r²SCAN gives a substitutional Al impurity neighboring a Fe interstitial (Al$_\text{Si}$–Fe$_\text{i}$) in elemental silicon (charge +1, Cs symmetry) a mean Al–Si distance over 2 neighbors of the defect Al atom in a 64-site cell with one k-point of 2.407 Å and a total spin moment m$_{spin}$ of 4 μB.